First-principles data

According to PBEsol, GaAl<sub>2</sub>N<sub>2</sub>P [Cm, #8] has a bulk modulus B<sub>0</sub> of 143 GPa. According to PET-OMat-S (machine-learned potential), Nb<sub>4</sub>CP<sub>2</sub>N [P-3m1, #164] has a bulk modulus B<sub>0</sub> of 203 GPa.